{"formula": "gaseous SiO2", "case": "name: silicon dioxide", "xc": "binary-encounter-Bethe (BEB) theory on G0W0 levels//ωB97X-D3(BJ)", "remark": "not checked against measurements", "electron energy at the ionization cross section maximum [eV]": 87}